PBE+D3(BJ) gives Zn2SbBr (R3m) a calculated VBM–CBM gap of 0.00 eV.

PW91 predicts that Nb2WMo3 (Cmm2) ((001) in-plane biaxial strain of -3%) has a D(E) averaged from about 0.2 eV below to about 0.2 eV above E_F of 0.535 states/eV per atom.